Simulation summary

Q: What does r2SCAN+rVV10 give for SiHMe3 adsorbed on bare GaAs(110) (coverage 0.74 per nm², intact) (remark: this method missed its lab check)?
A: The adsorption energy (negative if bound) is -0.69 eV.

Q: What does RPBE//rev-vdW-DF2 give for NH3 on Al/Co-terminated CoAl(110) in the presence of preadsorbed iodine (3.3 × 10¹⁴ atoms/cm²) (0.91 nm² surface supercell) (remark: the same calculation in rev-vdW-DF2 missed its lab check on clean surfaces)?
A: The adsorption energy (negative if bound) is -0.54 eV and the change in adsorption energy from the clean surface (positive if weaker) is -0.04 eV.

Task: estimate the RPBE//rev-vdW-DF2 result for Ir(Me-amd)(CO)2 adsorbed on Ir(111) precovered with 6.2 CN per nm² (1.61 nm² cell, Me-amd: N,N'-dimethylacetamidinate) (remark: the same calculation in rev-vdW-DF2 missed its lab check on clean surfaces; the layer rearranges into a higher form than its reference, and a lower one may exist; the search may have missed a lower arrangement of the layer).
Answer: adsorption energy (negative if bound) -3.01 eV

Q: What does r2SCAN+rVV10//rev-vdW-DF2 give for C2H2 adsorbed on Al/Rh-terminated RhAl(110) precovered with 15.8 Al per nm² (1.01 nm² cell) (remark: the same calculation in rev-vdW-DF2 missed its lab check on clean surfaces; the surface itself rearranges)?
A: The adsorption energy (negative if bound) is -2.13 eV and the change in adsorption energy from the clean surface (positive if weaker) is 0.54 eV.

Task: estimate the ωB97M-V//r2SCAN+rVV10 result for Zr(NEtMe)4 adsorbed on GaN(0001), with NH2 on three in four of the top Ga atoms and NH3 on the rest (adsorbed without dissociation, 0.95/nm²) (remark: not checked against measurements; the slab has an unscreened polarization field).
Answer: adsorption energy (negative if bound) -1.05 eV

Task: estimate the ωB97M-V//r2SCAN+rVV10 result for GaMe3 adsorbed on fluorinated hexagonal La2O3(0001), with 15.0 F per nm² (adsorbed without dissociation, 0.83/nm²) (remark: not checked against measurements; one of several forms of this termination; the surface is metastable, as it has a lower form).
Answer: adsorption energy (negative if bound) -1.01 eV

Q: What does r2SCAN+rVV10//rev-vdW-DF2 give for SiCl3CH3* on tetragonal MoSi2(110) (Mo/Si termination) (remark: the same calculation in rev-vdW-DF2 missed its lab check)?
A: The adsorption energy (negative if bound) is -1.56 eV and the formation energy (against CH4(g), SiH4(g), HCl(g) and H2(g)) is -4.05 eV.

Q: What does r2SCAN+rVV10 give for SF6 on unpassivated, bare Pd(111) (adsorbed without dissociation, 0.95/nm²) (remark: this method missed its lab check)?
A: The adsorption energy (negative if bound) is -0.33 eV.

Q: What does RPBE//rev-vdW-DF2 give for O2 on Ru(0001) with 4.9 preadsorbed C2H5 per nm² (1.02 nm² surface supercell) (remark: the same calculation in rev-vdW-DF2 missed its lab check on clean surfaces; an adsorbed state may be short-lived; the layer has a lower arrangement that the search missed; the search may have missed a lower arrangement of the layer)?
A: The adsorption energy (negative if bound) is -0.06 eV.

Q: What does r2SCAN+rVV10//rev-vdW-DF2 give for NbF5 adsorbed on Si-terminated NbSi2(10-12) precovered with 5.2 I per nm² (1.53 nm² cell) (remark: the same calculation in rev-vdW-DF2 missed its lab check on clean surfaces)?
A: The adsorption energy (negative if bound) is -0.69 eV.

Q: What does RPBE//rev-vdW-DF2 give for RhF6 adsorbed on Si-terminated MnP-type RhSi(011) (axes b < a < c) precovered with 7.6 Cl per nm² (1.58 nm² cell) (remark: the same calculation in rev-vdW-DF2 missed its lab check on clean surfaces; the layer rearranges into a higher form than its reference, and a lower one may exist; an adsorbed state may be short-lived; it may split as it lands)?
A: The adsorption energy (negative if bound) is -2.49 eV and the change in adsorption energy from the clean surface (positive if weaker) is 2.95 eV.

Q: What does rev-vdW-DF2 give for CH3CH(CH3)OH_ad on the rhodium (111) facet already bearing Cp ligands at a surface density of 1.9 nm⁻² (1.57 nm² surface supercell) (remark: this method missed its lab check on clean surfaces)?
A: The adsorption energy (negative if bound) is -0.69 eV.